Simulation summary

MgHfWO6 (P42nm), at 600 K by r2SCAN meta-GGA → lattice thermal conductivity κ<sub>L</sub> in the a direction 3.2 W/m-K, lattice thermal conductivity along the b axis 3.2 W/m-K, κ<sub>L</sub> along c 2.9 W/m-K
Ag<sub>2</sub>GeHgSTe<sub>3</sub> (Cm), conduction electrons by HSE06 + spin-orbit coupling → maximum power factor divided by relaxation time at 300 K with a Seebeck coefficient magnitude of at least 100 μV/K 2.7 ×10¹⁰ W/(m K² s), maximum power factor divided by relaxation time at 600 K with a Seebeck coefficient magnitude of at least 100 μV/K 19 ×10¹⁰ W/(m K² s)